formula  space group  method  mean atomic volume [Å³/atom]
Y5S6  C2/m  r²SCAN  23
scandium monogermanide (ScGe)  Pnma  PET-MAD-S 1.6 (machine-learned potential)  19
Hf5Ti3C2N4  P1  r²SCAN  13
Ni3Cu  R-3m  PBEsol  11
V5Mo  C2/m  r2SCAN+rVV10  14
SnPb3Se4  C2/m  rVV10  32
KAg3ClF5  Pm  r²SCAN  18
Sc4SnGeO4  Cmmm  MACE-MPA-0 (machine-learned potential)  17
Cd4HgO5  I4/m  r²SCAN  13
Zr4CoPd  P4/mcc  r2SCAN+rVV10  19
SnPtO4  C2/m  HSE06+D3  12
TaNbCr2B4  Cm  MACE-MPA-0 (machine-learned potential)  10